First-principles data

Al1 Ge2 Pt7 (No. 139) / PBEsol / elastic modulus C33: 246.8 GPa / elastic modulus C44: 70.48 GPa / polycrystalline Poisson's ratio ν (Hill average): 0.372 / longitudinal sound velocity vl (polycrystalline): 4.306 km/s / transverse sound velocity vt of the polycrystalline aggregate: 1.945 km/s / θD from the mean sound velocity: 261.0 K
Ag1 Ba1 Si1 (No. 194) / PBEsol / elastic modulus C33: 70.11 GPa / elastic modulus C44: 21.71 GPa / polycrystalline Poisson's ratio ν (Hill average): 0.321 / longitudinal sound velocity vl (polycrystalline): 3.774 km/s / transverse sound velocity vt of the polycrystalline aggregate: 1.938 km/s / θD from the mean sound velocity: 215.7 K
Br1 H1 I1 Y1 (No. 164) / rVV10 / elastic modulus C33: 36.41 GPa / elastic modulus C44: 7.63 GPa / polycrystalline Poisson's ratio ν (Hill average): 0.262
Cu1 Mg1 P1 (No. 129) / WC / elastic modulus C33: 169.6 GPa / elastic modulus C44: 60.54 GPa / polycrystalline Poisson's ratio ν (Hill average): 0.295
Ga4 La1 Ni1 Rh2 (No. 166) / PBEsol / elastic modulus C33: 152.7 GPa / elastic modulus C44: 51.50 GPa / polycrystalline Poisson's ratio ν (Hill average): 0.326 / longitudinal sound velocity vl (polycrystalline): 4.622 km/s / transverse sound velocity vt of the polycrystalline aggregate: 2.346 km/s / θD from the mean sound velocity: 307.1 K
Al1 Pt1 Y4 Zn2 (No. 166) / PBEsol / elastic modulus C33: 153.4 GPa / elastic modulus C44: 37.26 GPa / polycrystalline Poisson's ratio ν (Hill average): 0.293 / longitudinal sound velocity vl (polycrystalline): 4.358 km/s / transverse sound velocity vt of the polycrystalline aggregate: 2.357 km/s / θD from the mean sound velocity: 281.1 K
Ga1 N1 Nb2 (No. 194) / PBEsol / elastic modulus C33: 276.5 GPa / elastic modulus C44: 140.6 GPa / polycrystalline Poisson's ratio ν (Hill average): 0.292 / longitudinal sound velocity vl (polycrystalline): 6.236 km/s / transverse sound velocity vt of the polycrystalline aggregate: 3.379 km/s / θD from the mean sound velocity: 466.4 K
Mo3Ru2Ni (P-6m2) / PBEsol / elastic modulus C33: 498.1 GPa / elastic modulus C44: 114.0 GPa / polycrystalline Poisson's ratio ν (Hill average): 0.327 / longitudinal sound velocity vl (polycrystalline): 6.269 km/s / transverse sound velocity vt of the polycrystalline aggregate: 3.179 km/s / θD from the mean sound velocity: 441.4 K
Ni2 Rh1 Zn3 (No. 123) / PBEsol / elastic modulus C33: 246.2 GPa / elastic modulus C44: 117.3 GPa / polycrystalline Poisson's ratio ν (Hill average): 0.338
Mo1 Ni3 Pt3 (No. 176) / PBEsol / elastic modulus C33: 410.6 GPa / elastic modulus C44: 61.21 GPa / polycrystalline Poisson's ratio ν (Hill average): 0.372 / longitudinal sound velocity vl (polycrystalline): 4.857 km/s / transverse sound velocity vt of the polycrystalline aggregate: 2.195 km/s / θD from the mean sound velocity: 312.4 K
Ni1 Si2 Ti1 V2 (No. 166) / PBEsol / elastic modulus C33: 255.8 GPa / elastic modulus C44: 104.1 GPa / polycrystalline Poisson's ratio ν (Hill average): 0.399
C3 Ga1 V4 (No. 194) / PBEsol / elastic modulus C33: 414.7 GPa / elastic modulus C44: 186.1 GPa / polycrystalline Poisson's ratio ν (Hill average): 0.205
Hf3TiAs4 (P3m1) / r2SCAN / elastic modulus C33: 221.4 GPa / elastic modulus C44: 120.4 GPa / polycrystalline Poisson's ratio ν (Hill average): 0.259 / longitudinal sound velocity vl (polycrystalline): 4.915 km/s / transverse sound velocity vt of the polycrystalline aggregate: 2.802 km/s / θD from the mean sound velocity: 346.4 K
Co1 In2 (No. 140) / PBEsol / elastic modulus C33: 75.81 GPa / elastic modulus C44: 44.11 GPa / polycrystalline Poisson's ratio ν (Hill average): 0.158 / longitudinal sound velocity vl (polycrystalline): 3.631 km/s / transverse sound velocity vt of the polycrystalline aggregate: 2.314 km/s / θD from the mean sound velocity: 287.6 K
Mo1 Sn5 (No. 140) / PBEsol / elastic modulus C33: 189.1 GPa / elastic modulus C44: 41.62 GPa / polycrystalline Poisson's ratio ν (Hill average): 0.258 / longitudinal sound velocity vl (polycrystalline): 4.240 km/s / transverse sound velocity vt of the polycrystalline aggregate: 2.421 km/s / θD from the mean sound velocity: 280.6 K
As1 Rh1 Sc1 (No. 189) / PBEsol / elastic modulus C33: 226.2 GPa / elastic modulus C44: 75.71 GPa / polycrystalline Poisson's ratio ν (Hill average): 0.314 / longitudinal sound velocity vl (polycrystalline): 5.741 km/s / transverse sound velocity vt of the polycrystalline aggregate: 2.988 km/s / θD from the mean sound velocity: 395.3 K
Al4Se3SCl4 (P3m1) / r2SCAN+D3(BJ) / elastic modulus C33: 28.51 GPa / elastic modulus C44: 5.59 GPa / AlSCl–AlSeCl mixing energy (P3m1 endmembers as reference): 2.109 meV per atom / polycrystalline Poisson's ratio ν (Hill average): 0.260
O1 V8 (No. 136) / r2SCAN / elastic modulus C33: 335.0 GPa / elastic modulus C44: 53.26 GPa / polycrystalline Poisson's ratio ν (Hill average): 0.351 / longitudinal sound velocity vl (polycrystalline): 6.936 km/s / transverse sound velocity vt of the polycrystalline aggregate: 3.324 km/s / θD from the mean sound velocity: 480.9 K
Al1 Pt5 (No. 189) / PBEsol / elastic modulus C33: 357.9 GPa / elastic modulus C44: 50.23 GPa / polycrystalline Poisson's ratio ν (Hill average): 0.392 / longitudinal sound velocity vl (polycrystalline): 4.258 km/s / transverse sound velocity vt of the polycrystalline aggregate: 1.798 km/s / θD from the mean sound velocity: 246.3 K
Ca4 Pd1 Pt2 (No. 166) / HSE06 / elastic modulus C33: 78.63 GPa / elastic modulus C44: 29.61 GPa / polycrystalline Poisson's ratio ν (Hill average): 0.297 / longitudinal sound velocity vl (polycrystalline): 3.645 km/s / transverse sound velocity vt of the polycrystalline aggregate: 1.958 km/s / θD from the mean sound velocity: 224.3 K
C4 Nb2 Ta1 W1 (No. 160) / PBEsol / elastic modulus C33: 572.6 GPa / elastic modulus C44: 264.7 GPa / polycrystalline Poisson's ratio ν (Hill average): 0.238 / longitudinal sound velocity vl (polycrystalline): 7.413 km/s / transverse sound velocity vt of the polycrystalline aggregate: 4.346 km/s / θD from the mean sound velocity: 649.2 K
ZrCu2Sn (P63/mmc) / PBEsol / elastic modulus C33: 190.8 GPa / elastic modulus C44: 66.59 GPa / polycrystalline Poisson's ratio ν (Hill average): 0.322 / longitudinal sound velocity vl (polycrystalline): 4.894 km/s / transverse sound velocity vt of the polycrystalline aggregate: 2.509 km/s / θD from the mean sound velocity: 328.9 K
Ca2Au6Sb (P-3m1) / PBEsol / elastic modulus C33: 123.3 GPa / elastic modulus C44: 31.01 GPa / polycrystalline Poisson's ratio ν (Hill average): 0.420 / longitudinal sound velocity vl (polycrystalline): 3.061 km/s / transverse sound velocity vt of the polycrystalline aggregate: 1.134 km/s / θD from the mean sound velocity: 138.5 K
Ag1 Pt1 Sc1 (No. 129) / PBEsol / elastic modulus C33: 207.4 GPa / elastic modulus C44: 45.65 GPa / polycrystalline Poisson's ratio ν (Hill average): 0.380
Rh5Ni (P4/mmm) / PBEsol / elastic modulus C33: 407.6 GPa / elastic modulus C44: 199.1 GPa / polycrystalline Poisson's ratio ν (Hill average): 0.268 / longitudinal sound velocity vl (polycrystalline): 6.355 km/s / transverse sound velocity vt of the polycrystalline aggregate: 3.579 km/s / θD from the mean sound velocity: 504.0 K
Sc2Pd2Sn (P4/mbm) / PBEsol / elastic modulus C33: 137.4 GPa / elastic modulus C44: 44.53 GPa / polycrystalline Poisson's ratio ν (Hill average): 0.350 / longitudinal sound velocity vl (polycrystalline): 4.667 km/s / transverse sound velocity vt of the polycrystalline aggregate: 2.239 km/s / θD from the mean sound velocity: 283.6 K
Ca9In4 (I4/m) / PBEsol / elastic modulus C33: 57.43 GPa / elastic modulus C44: 19.35 GPa / polycrystalline Poisson's ratio ν (Hill average): 0.321 / longitudinal sound velocity vl (polycrystalline): 3.684 km/s / transverse sound velocity vt of the polycrystalline aggregate: 1.890 km/s / θD from the mean sound velocity: 199.0 K
Ga1 Ir6 Mo1 (No. 123) / PBEsol / elastic modulus C33: 534.8 GPa / elastic modulus C44: 238.0 GPa / frequency of the highest optical mode at Γ in the computed cell: 204.2 1/cm / polycrystalline Poisson's ratio ν (Hill average): 0.276 / longitudinal sound velocity vl (polycrystalline): 5.421 km/s / transverse sound velocity vt of the polycrystalline aggregate: 3.016 km/s
Cl1 Cs1 F1 (No. 139) / PBEsol / elastic modulus C33: 51.67 GPa / elastic modulus C44: 5.11 GPa / polycrystalline Poisson's ratio ν (Hill average): 0.321 / longitudinal sound velocity vl (polycrystalline): 2.880 km/s / transverse sound velocity vt of the polycrystalline aggregate: 1.478 km/s / θD from the mean sound velocity: 162.6 K
V2MoGe2 (P4/mbm) / r2SCAN / elastic modulus C33: 259.3 GPa / elastic modulus C44: 116.1 GPa / polycrystalline Poisson's ratio ν (Hill average): 0.288 / longitudinal sound velocity vl (polycrystalline): 6.338 km/s / transverse sound velocity vt of the polycrystalline aggregate: 3.460 km/s / θD from the mean sound velocity: 472.7 K
ZnNbF6 (R-3) / PBEsol / elastic modulus C33: 70.07 GPa / elastic modulus C44: 28.62 GPa / polycrystalline Poisson's ratio ν (Hill average): 0.114 / longitudinal sound velocity vl (polycrystalline): 3.296 km/s / transverse sound velocity vt of the polycrystalline aggregate: 2.176 km/s / θD from the mean sound velocity: 294.6 K
Mo1 V8 (No. 139) / PBEsol / elastic modulus C33: 327.7 GPa / elastic modulus C44: 26.22 GPa / polycrystalline Poisson's ratio ν (Hill average): 0.398 / longitudinal sound velocity vl (polycrystalline): 6.141 km/s / transverse sound velocity vt of the polycrystalline aggregate: 2.530 km/s / θD from the mean sound velocity: 360.9 K